{"formula": "AgHfIn2", "sg": "P4/mmm", "xc": "r2SCAN", "unscreened free-carrier plasma energy ħω_p [eV]": 4.82, "smallest principal Drude plasma energy ħω_p [eV]": 4.60, "lowest plasmon excitation energy [eV]": 12.60, "solar-weighted absorptance of an optically thick sample [%]": 45, "luminous transmittance of a 10 nm thick film [%]": 18, "bandwidth of hyperbolic dispersion [eV]": 0.00}
{"formula": "AgAtCl5", "sg": "P-1", "xc": "r2SCAN+rVV10", "absolute local spin moment on Ag including SOC [μ_B]": 0.19}
{"formula": "Pd3Ti5", "sg": "P4/mmm", "xc": "r2SCAN", "NN Ti–Pd separation [Å]": 2.73}
{"formula": "NiO6PdPt2", "sg": "Cmmm", "xc": "r2SCAN+U", "B/G": 3.20, "longitudinal speed of sound [km/s]": 5.63, "S-wave velocity VS [km/s]": 2.64, "Debye-averaged speed of sound [km/s]": 2.98, "TD [K]": 397, "minimum lattice contribution to the thermal conductivity [W/m·K]": 1.2}
{"formula": "HfMnIr2", "sg": "Pmmm", "xc": "r2SCAN", "average QTAIM atomic volume of Hf [Å3]": 11.7, "average QTAIM atomic volume of Mn [Å3]": 10.3, "average QTAIM atomic volume of Ir [Å3]": 20.5}
{"formula": "Sc4ZrAu5", "sg": "Pmmm", "xc": "r2SCAN", "DOS at EF with SOC [per eV per atom]": 0.61}
{"formula": "Ag2BFO2", "sg": "Cmcm", "xc": "r2SCAN shifted to the HSE06 gap", "long-wavelength index of refraction": 1.82, "high-frequency dielectric constant": 3.30, "refractive index at 589 nm": 1.86, "optical anisotropy Δn in the long-wavelength limit": 0.045, "Δn at 589 nm": 0.047, "photon energy hν at the 1 per micron onset of direct absorption [eV]": 3.32}
{"formula": "pyrochlore praseodymium stannate", "xc": "r2SCAN", "energy separation between the two highest valence bands [eV]": 0.00}